DFT results

Calculations on solid Ga2(C11H23NO3)2(Me)2 (C11H23NO3 has SMILES COCCN(CC(C)(C)[O-])CC(C)(C)[O-]) (hypothetical P-1 molecular crystal with the packing of its Al counterpart, primitive cell with Z = 1) with rev-vdW-DF2 yield a mean Ga-O bond length of 1.960 Å, a mean Ga-C bond length of 1.974 Å, a mean Ga-N bond length of 2.347 Å, a shortest intermolecular H-H contact of 2.21 Å, a shortest intermolecular C-H contact of 2.85 Å and a shortest intermolecular C-C contact of 3.44 Å.